{"compound": "F⁻-mediated splitting of In(OH)F(H₂O)-OIn(OH)₂(H₂O) (In₂O₃ model cluster) at its In–O bond under aqueous conditions", "system": "pathway with the entering group first bound to the metal, at 1 M etchant with 3 more explicit waters", "method": "B3LYP-D4/C-PCM", "remark": "this method missed its lab check; rough, as its top isn't a saddle; the metal has fewer neighbors than in many solids, so may react far more easily than its film; the metal may hold too few waters; ωB97M-V's barriers on metals are below measured ones; forms with a further bridge, which can be much lower, were left out", "rise in G at 25 °C evaluated between the same two points as the ωB97M-V barrier [kJ/mol]": 27.9}
{"compound": "reaction of the HF₂⁻ anion with Ge(OH)₃–SiH₃ (model compound for SiGe) that cleaves the Ge–Si linkage in water", "system": "3 extra explicit H2O, [etchant] = 1 M, associative pathway", "method": "B3LYP-D4/C-PCM", "remark": "this method missed its lab check; ωB97M-V's barriers for Ge and SiGe are far above those from measured etch rates", "rise in G at 25 °C evaluated between the same two points as the ωB97M-V barrier [kJ/mol]": 166.0}